Calculated properties

monoclinic In$_2$GaAlAs$_4$ [Pm], -1% biaxial strain in the (001) plane | DFT-PBE | calculated band gap: 0.0 eV
trigonal Al$_4$PBi$_2$Sb [P3m1] | DFT-HSE06 | calculated band gap: 0.0 eV
rhombohedral Tl$_4$C$_2$TeSe [R3m] | DFT-HSE06 (remark: doubtful: the step to a band edge, which was taken from another method's bands, may not hold here) | calculated band gap: 0.0 eV
rhombohedral In$_2$GaAlP$_4$ [R3m], at 3 GPa | r²SCANh | calculated band gap: 1.9 eV; vs experimental value: Al0.25Ga0.25In0.5P (alloy, F-43m) at ambient pressure: band gap = 2.25 eV (disordered alloy, at direct-indirect crossover composition)